At the GGA-PBEsol level, Nowotny–Juza LiZnP shows an effective mass of electrons of 0.31 mₑ.

According to PET-MAD-S 1.6 (machine-learned potential), ScGaN$_{2}$ in C2/m ((001)-plane biaxial strain: +3%, cell clamped out of plane) has an E$_{strain}$ of 28.66 meV per atom and an average of the two in-plane principal stresses (tension taken as positive) of 13.53 GPa.

According to DFT-LDA, ScGe$_{2}$SbTe$_{5}$ in P3m1 has a directionally averaged hole effective mass (harmonic mean) of 0.160 mₑ.

At the rev-vdW-DF2 level, NbW$_{2}$Mo$_{3}$ in C2/m (biaxial ε$_{∥}$ = +1.6%, (010) plane) shows a D(E) averaged from about 0.2 eV below to about 0.2 eV above E$_{F}$ of 0.475 states/eV per atom.